DFT results

Pd4AuSn [C2/m], (100) surface, 16.7 Å film by r²SCAN+SOC => density of states within about 0.2 eV of the Fermi level 0.443 states/eV per atom
Ti2Ru3Ga [P-3m1], neutral Ru vacancy (next to 3 Ga and 5 Ti), 36-atom cell, from the pure elements by DFT-r2SCAN => formation energy 2.4 eV
intermetallic NbRu2Pt [P4/mmm], molybdenum on the niobium site, site fraction 1/8 by r²SCAN+rVV10 => density of states within about 0.4 eV of the Fermi level 0.691 states/eV per atom
titanium zinc nitride Ti2ZnN [P6_3/mmc], lead on the titanium site, site fraction 1/16 by optB88-vdW => density of states within about 0.4 eV of the Fermi level 0.530 states/eV per atom
Zr2N [P-3m1], neutral Zr vacancy, 27-atom cell by r²SCAN+SOC => density of states within about 0.4 eV of the Fermi level 0.705 states/eV per atom
intermetallic Y2Cu6Al [P-3m1] by PET-OMat-S (machine-learned potential) => elastic constant C44 34.08 GPa, Poisson's ratio (Hill average) 0.392, longitudinal speed of sound in a polycrystal 4.313 km/s, transverse speed of sound in a polycrystal 1.820 km/s, elastic Debye temperature 242.1 K
aluminium antimonide (010) surface [Cm], 4.8 Å thick film by DFT-HSE06 => work function 3.8 eV; vs observed: AlSb (zincblende, F-43m): work function 4.86 eV
zirconium molybdenum aluminum nitride Zr3MoAl2N2 [P3m1], (11-20) surface, 6.4 Å thick film by DFT-r2SCAN => density of states within about 0.2 eV of the Fermi level 0.577 states/eV per atom